LAK ΔSCF on r2SCAN geometries run on amorphous In-Ga-Zn-O (In:Ga:Zn = 2:1:2), metal with a share of the trapped electrons at interstitial H (charge -1; with two electrons trapped on metals) (remark: not checked against measurements; a learned potential made the glass; without the cell's charged background, about 0.2 eV higher per unit of positive charge; most sites may ionize in a larger cell; some sites aren't minima in HSE06; most sites include a lasting rearrangement of the glass; most sites are probably less stable than at charge +1) finished: mean In 3d core-level binding-energy shift over 19 In sites (relative to the In mean in the defect-free film) = -0.50 eV, lowest In 3d binding energy shift among 19 In sites with respect to the In average in the defect-free film = -0.94 eV, In 3d binding energy minus its mean over In atoms in the defect-free film, highest of 19 sites where the atom in question is In = -0.08 eV, mean shift in In 3d core-electron binding energy (ΔCEBE) across the 10 sites whose first coordination shell is 4 O, measured from the In average in the defect-free film = -0.59 eV, mean shift in In 3d core-electron binding energy (ΔCEBE) across the 8 sites whose first coordination shell is 5 O, measured from the In average in the defect-free film = -0.38 eV
DD-r2SCAN run on aluminum nitride (AlN), silicon substituting for aluminum complexed with a native nitrogen interstitial, most favourable atomic arrangement for each defect charge (remark: not checked against measurements) finished: relaxation volume of the defect with charge 0 = 6.8 Å^3, slope of the defect formation energy versus biaxial strain in the (001) plane (tensile positive) for charge state 0 = -197 meV/%, dE_f/dε for uniaxial stress ∥ [100] (ε > 0 in tension, q = 0, min. over orientations) = -121 meV/%, dE_f/dε for uniaxial stress ∥ [100] (ε > 0 in tension, q = 0, max. over orientations) = 31 meV/%
r2SCAN+rVV10 run on monoclinic (P21/c) ZrO2 with Si on 6.25% of the cation sites, clamped to the polar phase's (111) plane at +1% biaxial strain, in its own lowest orientation, one quasi-random Zr30Si2O64 cell (remark: the monoclinic phase is strongly distorted) finished: average Bader charge of Si = 3.29 e, average Bader charge of Zr = 2.69 e, average Bader charge of O = -1.36 e
r2SCAN+rVV10//rev-vdW-DF2 run on the reaction CNH2* → CNH* + H* on Al-terminated θ-CuAl2(001) (remark: the same calculation in rev-vdW-DF2 missed its lab check) finished: forward barrier Ea,fwd, referenced to the adsorbed reactant = 1.37 eV
DFT-PBEsol run on Si replacing Ti at the (131) twin boundary in C54-phase TiSi2, one antisite atom per 0.73 nm², with a the shortest axis and c the longest (remark: not checked against measurements) finished: Rice-Wang strengthening energy per antisite atom (positive = strengthening, negative = embrittling), antisite atom at its most stable site on either fracture surface = -1.84 eV
RPBE//rev-vdW-DF2 run on the reaction cyclo[C(CH)CCHCHCH]* → CHCCHCHCHC* on Pt(111) (remark: not checked against measurements) finished: ΔEr (each adsorbed species calculated separately) = -0.69 eV
r2SCAN-D4//ωB97X-D3(BJ) run on dissociative ionization of gaseous WO2Cl2 into WOCl2 + O⁺ + 2 e⁻ by electron impact (remark: not checked against measurements; a ground state's spin is unsure) finished: thermochemical onset at 0 K = 21.02 eV
harmonic transition-state theory on RPBE//rev-vdW-DF2 run on the reaction SiH3* → SiH2* + H* on W(110) finished: log10 of the reverse rate coefficient in s⁻¹ per surface site at 300 °C, for unit coverages of the reacting species = 8.8
harmonic transition-state theory on RPBE//rev-vdW-DF2 run on CFCO(ads) → CF(ads) + CO(ads) on Rh(211) finished: log10 k_fwd (s⁻¹) at 200 °C = 7.1, log10 k_fwd (s⁻¹) at 300 °C = 8.3, log10 k_fwd (s⁻¹) at 400 °C = 9.2, log10 of the reverse rate coefficient in s⁻¹ per surface site at 300 °C, for unit coverages of the reacting species = -4.9
DFT (LDA) run on 1L-NbOCl2 in the NbOI2-type phase, at +1% biaxial strain, in a form with the cell's two metals shifted opposite ways, on the polar form's lattice (remark: not checked against measurements) finished: total energy minus that of the polar form = 6.52 meV per 8-atom cell
HSE06 + a hydrogenic model with r2SCAN's band mass run on alpha-GeTe (R3m), interstitial N (remark: a lower state may be missing; spin-orbit coupling matters here, and is left out; this method missed its lab check) finished: transition level ε(0/1-) measured from the VBM = 0.00 eV, transition level ε(0/1-) measured down from the CBM = 0.72 eV
PBEsol on rescaled r2SCAN geometries run on cubic copper (Cu) (#225), brittle cleavage along a (111) sheet of Ag solutes occupying Cu lattice sites, Γ_Ag = 4.52 nm⁻² (1 per 4 primitive 2D cells), cell charge q = 0, cleaved between atomic planes spaced by 2.06 Å (remark: the same calculation in r2SCAN missed its lab check) finished: segregation energy per Ag atom from the bulk to the relaxed fracture surface (negative for an embrittler) = -0.51 eV, change in relaxed work of separation ΔW_sep/W_sep,0 relative to the pure crystal = -11.3 %
ωB97X-D3(BJ) run on gaseous SiOBr, name: bromooxosilicon finished: stockholder (Hirshfeld) charge on Si = 0.45 e, stockholder (Hirshfeld) charge on O = -0.41 e, stockholder (Hirshfeld) charge on Br = -0.04 e, Hirshfeld spin on Si = 0.59, Hirshfeld spin on O = 0.20, Hirshfeld spin on Br = 0.21
DFT-r2SCAN run on amorphous In-Ga-Zn oxide (In:Ga:Zn = 3:1:1), O atom (bonded to 2 In and 2 Zn at 2.01 to 2.21 Å), defect-free, quenched sample 2 (remark: such values missed their lab check; a learned potential made the glass) finished: ¹⁷O NMR quadrupolar coupling parameter C_Q = -2.38 MHz, electric-field-gradient (EFG) asymmetry η = 0.58
ωB97M-V//ωB97X-D3(BJ) run on the gas-phase dissociative ionization e⁻ + CoH2 → CoH + H⁺ + 2 e⁻ (remark: not checked against measurements) finished: thermochemical onset at 0 K = 15.80 eV
DFT-HSE06 run on 2H-WSe2 (P63/mmc), interstitial As finished: r_min(As–Se), charge state q = +2 = 2.57 Å, r_min(As–Se), charge state q = 0 = 2.17 Å, r_min(As–Se), charge state q = -1 = 2.17 Å
r2SCAN+rVV10 run on Zr-doped m-HfO2 (P21/c), 50 cat% Zr, 0 GPa, Hf16Zr16O64 quasirandom supercell, single configuration (remark: not checked against measurements) finished: mean optical dielectric constant = 4.74
DFT-r2SCAN run on quartz (silica) (#154), carbon substituting for silicon complexed with the sodium interstitial, charge 0, C1 symmetry, local vibrational mode: the 2nd highest of 2, in a phonon gap (remark: its lab check passed, but had no case like this; may lie within the host's longitudinal optical band) finished: harmonic isotopic shift Δν relative to ¹²C on ¹³C labeling of the defect's C atom = -7.4 1/cm, ¹⁶O → ¹⁸O isotope shift of the harmonic frequency for an O atom 1.39 Å from the defect C atom = -7.9 1/cm
r2SCAN + Boltzmann transport run on Pmmn Cu3Al(100) with a flat, clean surface, 92 Å² surface cell, with the a axis shorter than b (remark: this method missed its lab check on pure metals) finished: complement of the specularity parameter, 1 - p (0 for specular scattering) = 0.105, surface-scattering contribution to the resistivity–thickness product per surface, thick-film limit, averaged over current directions = 1.76 μΩ cm nm, (ρ − ρ_bulk)·d per surface of a thick film, current parallel to [001] = 1.38 μΩ cm nm, (ρ − ρ_bulk)·d per surface of a thick film, current parallel to [010] = 2.14 μΩ cm nm, diffuse scattering fraction 1 - p before relaxation (0 for specular scattering) = 0.104, thickness-normalized surface resistivity contribution, Δρ·t per surface, thick film, hypothetical perfectly diffuse surface = 16.73 μΩ cm nm
scalar-relativistic LDA run on an isolated pair of neutral Ag and Re atoms, lowest electronic state found, spin-unrestricted (remark: unlike r2SCAN's) finished: twice the total spin projection (2S_z) at 1.4 Å = 2, twice the total spin projection (2S_z) at 1.8 Å = 4, twice the total spin projection (2S_z) at 2 Å = 4, twice the total spin projection (2S_z) at 2.2 Å = 4, twice the total spin projection (2S_z) at 2.4 Å = 4
a collision-limit estimate on PBE0-D3(BJ) with Lindemann falloff run on the gas-phase reaction IrCl(CO)3 → Ir(CO)3 + Cl (remark: not checked against measurements) finished: log10 of the upper limit to the rate constant in s⁻¹ at 300 °C in 100 Pa of N2 = -17.5
optB88-vdW//r2SCAN+rVV10 run on clean (100)-oriented TiN surface, reaction RuCp2 → C10H9Ru* + H* (by C-H scission, on the surface's metal atoms; RuCp2 = bis(cyclopentadienyl)ruthenium) at a full inhibitor layer of butanethiol (bound by BuSH → C4H9S* + ½ H2; 5.6 per nm²), less one molecule per cell,, in-plane cell area 1.78 nm² (remark: not checked against measurements; from a constrained structure, not a true saddle; the reference layer relaxed to a lower form) finished: apparent activation energy relative to the separated reactants = 3.61 eV, reaction barrier from the adsorbed state = 4.27 eV, shift of the transition-state energy by the inhibitor, inhibited less uninhibited surface, each at its best site = 2.93 eV
ωB97X-D3(BJ) run on gaseous PCl2⁻, singlet, anion of: phosphorus dichloride finished: harmonic vibrational wavenumber (mode 1 of 3, in increasing order) = 177 1/cm, harmonic vibrational wavenumber (mode 2 of 3, in increasing order) = 413 1/cm, harmonic vibrational wavenumber (mode 3 of 3, in increasing order) = 451 1/cm
HISS run on β-gallium(III) oxide (#12), arsenic substituting for oxygen, at the O site with 4 Ga neighbors (average distance 2.01 Å), spin moment 0 μB in the +3 charge state and 1 μB in the +2 charge state, with the +2 charge state in a metastable structure (remark: it has rearranged away from the named sites; one charge is never the lowest (negative U); from an extrapolated curve; such values missed their lab check) finished: E(q = +2, Req of q = +3) − E(q = +2, Req of q = +2) = 2.04 eV, S (q = +2, from the q = +3 geometry) = 54
HSE06 on r2SCAN geometries run on amorphous In-Zn oxide (In:Zn = 2:1), interstitial H (charge 0; as H on metal; nearest metals Zn at 1.7 Å, In at 2.3 Å, Zn at 2.4 Å, Zn at 2.6 Å and In at 3.2 Å) (remark: not checked against measurements; a learned potential made the glass; the structure isn't a minimum in HSE06; this form is never the stable one in HSE06) finished: standard deviation of the full EPR spectrum due to In, Ga and H hyperfine splittings = 22.6 mT, standard deviation of the full EPR spectrum due to In, Ga and H hyperfine splittings excluding the largest-contributing nucleus = 15.6 mT, spin participation ratio (as a fraction of a cell of about 170 atoms) = 0.037
DFT-r2SCAN run on antipolar Pbca phase of Hf0.5Zr0.5O2 with 6.25% Si substitution on the cation sublattice, in-plane cell vectors of the polar phase's (001) plane scaled by -1% biaxial strain, own orientation of lowest energy, one special quasi-random Hf15Zr15Si2O64 cell (remark: not checked against measurements) finished: min(apc, bpc, cpc) = 4.984 Å, middle pseudocubic lattice parameter = 5.066 Å, length of the longest pseudocubic cell edge = 5.267 Å
scalar-relativistic r2SCAN run on isolated neutral P–Ag atom pair, lowest electronic state found, unrestricted calculation finished: twice the total spin projection (2S_z) at 0.25 Å = 2, twice the total spin projection (2S_z) at 0.3 Å = 2, twice the total spin projection (2S_z) at 0.35 Å = 0.00, twice the total spin projection (2S_z) at 0.4 Å = 0.00, twice the total spin projection (2S_z) at 0.45 Å = 0.00, twice the total spin projection (2S_z) at 0.5 Å = 0.00
optB88-vdW//r2SCAN+rVV10 run on amorphous TiO2 with 4.1×10¹⁴ OH/cm², H2O adsorbed on a full inhibitor layer of aniline (bound by aniline + OH* → C6H6N* + H2O; 2.7 per nm²), in-plane cell area 1.46 nm² (remark: r2SCAN+rVV10 missed its lab check on layers' densities and losses; one patch of a glass that a learned potential made) finished: molecular ΔE_ads (negative for binding) = -0.69 eV
one-shot HSE06 on r2SCAN+rVV10 orbitals and geometries run on substrate-free ZrO2 film 8 cation layers thick, cut parallel to the (101) plane of the tetragonal P42/nmc crystal, indexed in a 3.6 × 3.6 × 5.2 Å basis, double-sided H2O adsorption, 4 per side per 45 Å² cell (remark: not checked against measurements; sensitive to the arrangement of H; the k-mesh can miss a band edge) finished: electron affinity E_vac − EC (bulk EC, avg. of both faces) = 0.81 eV
rev-vdW-DF2 run on reaction Ru(acac)3* → Ru(acac)2* + acac* on Al-terminated RuAl(100), acac: acetylacetonate (remark: this method puts whole depositions too far uphill) finished: ΔEr (each adsorbed species calculated separately) = -4.33 eV
r2SCAN+rVV10//rev-vdW-DF2 run on *Ta(NH)I + *H → *Ta(NH) + *HI step over N-terminated ε-phase TaN(10-11) (remark: the same calculation in rev-vdW-DF2 missed its lab check; only an estimate, as no saddle converged; the top lies below the separated reactants or products) finished: reaction barrier referenced to the separately adsorbed reactants = 2.37 eV
DFT-r2SCAN run on amorphous InGaZnO4, Zn atom (with a share of the trapped electrons; neighbours O at 2.03, 2.03 and 2.30 Å; nearest metal Ga at 2.55 Å; 5.51 Å from the defect) at interstitial H (charge -1; as a hydroxyl; nearest metals Zn at 2.5 Å, Zn at 2.5 Å, Ga at 2.7 Å, In at 2.9 Å and Ga at 3.0 Å) (remark: such values missed their lab check; a learned potential made the glass; it may ionize in a larger cell; metals trap two of the electrons, and in HSE06 such forms are almost never as stable as charge +1; the sign means little, as η is near 1) finished: ⁶⁷Zn NQCC (C_Q) = -17.4 MHz, electric-field-gradient (EFG) asymmetry η = 0.98